Computed values

1. Sc4AlInN6 (space group Cmmm, #65): GGA-PBE (remark: doubtful: the cell and its end members may not have kept one structure) energy of mixing from Sc2InN3 and Sc2AlN3 in the I4/mmm structure 20.91 meV/atom